Calculated properties

ScZrGe(001) surface (space group P4/nmm, No. 129), 7.5 Å thick | r2SCAN+rVV10 | density of states N(E) averaged over approximately E_F ± 0.2 eV: 0.504 states/eV per atom
Mn₂CoAl (space group F4̄3m, No. 216), In(Co), 1 in every 8 substituted | AM05 (remark: doubtful) | net spin magnetization integrated over the cell: 52.08 Bohr magnetons | maximum local spin moment: 3.246 Bohr magnetons
Sc₂IrAl (space group P4/mmm, No. 123) | PBEsol | compression modulus: 115 GPa
Mg₄Pt₂GaSi(112̄0) surface (space group P6̄m2, No. 187), 4.3 Å thick | r2SCAN (remark: doubtful) | density of states N(E) averaged over approximately E_F ± 0.2 eV: 0.658 states/eV per atom
Ta₇Se₁₂ (space group C2/m, No. 12) | r2SCAN+SOC | density of states N(E) averaged over approximately E_F ± 0.4 eV: 0.448 states/eV per atom
SrMg₂Y(110) surface (space group P4/mmm, No. 123), 5.6 Å thick | r2SCAN | vacuum work function: 3.2 eV
LaCrF6 (space group Fm-3m) | HSE06 | maximum local spin moment: 2.582 Bohr magnetons
K₂TiWN₄ (space group I4̄, No. 82), V(Ti)⁰, 40-atom cell, chemical potentials of the pure elements | PBEsol | defect formation enthalpy ΔH_f: 11.9 eV
ScPd₂Cu(100) surface (space group I4/mmm, No. 139), 10.1 Å thick | HSEsol | density of states N(E) averaged over approximately E_F ± 0.2 eV: 0.272 states/eV per atom
Ga8P3As2Sb3 (space group P3m1), neutral Ga-on-Sb antisite (site 3 of 3), 48-atom cell | PBEsol+D3 | calculated HOMO-LUMO gap: 0.000 eV
MgCuAs (space group P3m1), neutral As vacancy (next to 6 Cu and 1 Mg), 54-atom cell | HSE12s (remark: doubtful: the average over energy may be far from the value at the Fermi level itself, and can even change the other way) | density of states N(E) averaged over approximately E_F ± 0.4 eV: 0.094 states/eV per atom
Cd₂ZnSe₃(010) surface (space group Imm2, No. 44), 12.6 Å thick | PBEsol | surface energy γ: 0.3 J/m2
Ba7Bi3O2 (space group I4/mmm), Sb substituting for Bi (9-fold site), 1 in 6 | r2SCAN | density of states N(E) averaged over approximately E_F ± 0.4 eV: 0.456 states/eV per atom
Ta₅W₂CN₆ (space group P3m1, No. 156) | optB86b-vdW | density of states N(E) averaged over approximately E_F ± 0.4 eV: 0.306 states/eV per atom
Nb₂CSSe (space group P3m1, No. 156), N(C), 1 in every 7 substituted | rVV10 | density of states N(E) averaged over approximately E_F ± 0.4 eV: 0.304 states/eV per atom
AlBNP(112̄0) surface (space group P3m1, No. 156), 7.9 Å thick | TPSS | calculated minimum direct band gap: 1.895 eV